Computed values

r²SCAN predicts that Al-site Sn (Sn_Al) in cubic ordered In0.25Al0.75P in P-43m, #215 (chemically ordered alloy) (remark: this charge state isn't settled) has a shortest Sn–P bond length, q = 0 of 2.59 Å and an off-center displacement of Sn (charge state 0) of 0.02 Å.